Simulation summary

Within r2SCAN, X2-Y2SiO5 (C2/c) (+2% biaxial strain in the (001) plane) is found to have a longest Y–neighbour distance in the first coordination sphere of 2.594 Å and a lattice strain Δd/d0 of the (001) planes of -1.269 %.